First-principles data

We ran PBEsol on HSE06 geometries on substitutional nitrogen next to the oxygen interstitial in diamond-cubic germanium (Fd$\bar{3}$m) (at the measured lattice, charge 0, spin 1/2, about C1 symmetry, nucleus: Ge with 4 Ge at 2.45 Å, 4.03 Å from the atom with the most spin, the higher in isotropic coupling's size of 2 such) (remark: the isotropic part lacks core polarization) and found that its isotropic ⁷³Ge hyperfine coupling a is -14.6 MHz and its axial ⁷³Ge hyperfine coupling b (A∥ = a + 2b) is -1.56 MHz.